Task: estimate the r2SCAN result for calcium lead fluoride (CaPb₃F₈) [Pm3̄m, No. 221].
Answer: average volume per atom 16.3 A^3/atom